Simulation summary

Task: estimate the r²SCAN+rVV10 result for AcSBr [No. 14].
Answer: effective mass of electrons 0.96 m0

Q: What does r2SCAN give for the 193Ir Mössbauer spectrum of Sr₂Ir₃Zn₂ [No. 12]?
A: The ⟨δ⟩ relative to Ir metal is 1.51 mm/s.

Q: What does r²SCAN+U give for Cs₂UIBr₅ [No. 107]?
A: The me* (DOS) is 8.2 m0, the effective density of states for electrons at T = 300 K is 5.9e+20 per cm³, the energy of the next same-spin conduction band above the lowest conduction band is 0.00 eV, the separation between Ec↑ and Ec↓ is 1.01 eV, the hole eff. mass is 5.2 m0 and the valence band DOS mass is 3.1 m0.

Q: What does r²SCAN+rVV10 give for Y₂GeSe₄ [No. 227]?
A: The slope of Eg versus pressure is -79.5 meV/GPa, the calculated band gap volume deformation potential is 4.13 eV, the calculated aV (lowest direct gap) is 4.14 eV and the bulk modulus is 51.9 GPa.